First-principles data

## Cl6 K1 Nb1 Rb1 (P-31c, No. 163)
r2SCAN+rVV10 results
in-plane (ab) electron effective mass: 14 m_0
electron m* (∥ c): 12 m_0

## K3 O6 Tl1 Y2 (C2/m, No. 12)
DFT-r2SCAN results
m_e* at 5° from a: 0.53 m_0
electron effective mass m_e* along the b direction: 0.56 m_0
electron mass 5° off the ab-plane normal: 0.81 m_0

## parageorgbokiite (Cu5O2(SeO3)2Cl2)
DFT-r2SCAN results
electron effective mass m_e* along the b direction: 11 m_0
effective electron mass at 5° to the c direction: 12 m_0

## C10H8Cl4N2Zn (P-1, No. 2)
r2SCAN+rVV10 results
conduction-band effective mass at 13° to the b direction: 3.8 m_0
electron effective mass at 14° from the normal to the bc plane: 11 m_0

## CuF2·2H2O (C2/m, No. 12)
r2SCAN+rVV10 results
electron effective mass m_e* along the b direction: 15 m_0
electron mass 30° off the ab-plane normal: 24 m_0

## C14H14N4S4 (C2/c, No. 15)
r2SCAN+rVV10 results
electron m* (∥ c): 1.7 m_0
electron effective mass m_e* along the b direction: 4.2 m_0
electron effective mass m* parallel to the reciprocal axis a*: 21 m_0

## CsRb2Hg2Br7 (I4/mmm)
r2SCAN+rVV10 results
in-plane (ab) electron effective mass: 0.28 m_0
electron m* (∥ c): 0.81 m_0

## C4H16Fe3N4Se4 (C2/c, No. 15)
r2SCAN+rVV10 results
effective electron mass at 2° to the c direction: 5.9 m_0
electron effective mass m_e* along the b direction: 25 m_0
electron effective mass at 2° from the normal to the bc plane: 36 m_0

## Br1 F2 Rb1 Tl2 (P21/m, No. 11)
r2SCAN+rVV10 results
electron effective mass m_e* along the b direction: 0.51 m_0
electron effective mass along an axis tilted 5 degrees from [10−1]: 0.86 m_0
electron effective mass along an axis tilted 3 degrees from [101]: 1.4 m_0

## C10H22Cl2CuN2O8S2 (P-1, No. 2)
r2SCAN+rVV10 results
electron effective mass along an axis tilted 15 degrees from [111]: 9.6 m_0
m_e* at 18° from a: 16 m_0

## Be1 F4 Rb1 Tl1 (P21/m, No. 11)
DFT-r2SCAN results
electron mass 12° off the ab-plane normal: 0.59 m_0
m_e* at 12° from a: 1.6 m_0
electron effective mass m_e* along the b direction: 2.3 m_0

## Cs1 Pu1 Sn1 Te3 (P21/m, No. 11)
r2SCAN+rVV10 results
electron effective mass m_e* along the b direction: 8.2 m_0

## BaZnGeO4 (P63)
DFT-r2SCAN results
in-plane (ab) electron effective mass: 0.39 m_0
electron m* (∥ c): 0.43 m_0

## AgCuPu2O8 (P-1)
DFT-r2SCAN results
electron effective mass at 18° from the normal to the ac plane: 2.1 m_0
electron effective mass along an axis tilted 24 degrees from [11−1]: 11 m_0
electron effective mass along an axis tilted 4 degrees from [101]: 24 m_0

## Cs2ReF6 (P-3m1)
DFT-r2SCAN results
in-plane (ab) electron effective mass: 39 m_0

## Br6 Cu1 In1 Rb1 (P1, No. 1)
r2SCAN+rVV10 results
electron effective mass m_e* along the b direction: 7.3 m_0

## Ba2 Np1 O6 Y1 (C2/m, No. 12)
DFT-r2SCAN results
effective electron mass at 14° to the c direction: 12 m_0
electron effective mass at 14° from the normal to the bc plane: 15 m_0
electron effective mass m_e* along the b direction: 26 m_0

## NaYPuBr6 (P-31c)
r2SCAN+rVV10 results
in-plane (ab) electron effective mass: 0.86 m_0
electron m* (∥ c): 4.3 m_0

## Pd(AsF6)2 (P-1)
r2SCAN+rVV10 results
electron effective mass along a: 9.3 m_0

## Br7 Na1 Sr3 (Cmcm, No. 63)
r2SCAN+rVV10 results
electron effective mass m_e* along the b direction: 0.36 m_0
electron effective mass along a: 0.36 m_0
electron m* (∥ c): 0.40 m_0

## tetragonal barium dioxide
DFT-r2SCAN results
in-plane (ab) electron effective mass: 0.44 m_0
electron m* (∥ c): 1.6 m_0

## Rb4NaCuO2Se (P4/mmm)
r2SCAN+rVV10 results
in-plane (ab) electron effective mass: 0.63 m_0
electron m* (∥ c): 0.41 m_0

## Au2 Ba1 Si1 Te4 (I222, No. 23)
r2SCAN+rVV10 results
electron m* (∥ c): 0.29 m_0
electron effective mass along a: 0.38 m_0
electron effective mass m_e* along the b direction: 0.44 m_0

## Mo1 O6 Zr2 (P-1, No. 2)
r2SCAN+U results
effective electron mass at 37° to the c direction: 1.5 m_0
electron effective mass at 42° from the normal to the bc plane: 2.4 m_0
electron effective mass at 19° from the normal to the ac plane: 7.5 m_0